When HfZrSeS₅ (Pm) is calculated with r2SCAN+rVV10, the smallest sulfur–sulfur separation d_min is 2.08 angstrom, the nearest-neighbour Se–S distance is 2.22 angstrom, the nearest-neighbour Hf–S distance is 2.58 angstrom and the nearest-neighbour Zr–S distance is 2.60 angstrom.
When Ag₃Fe(CN)₆ (P3̄1m) is calculated with DFT-r2SCAN, the C11 is 23.9 GPa, the C12 is 10.5 GPa, the C13 is 41.2 GPa, the C33 is 131 GPa, the C44 is 23.5 GPa and the C15 is -10.0 GPa.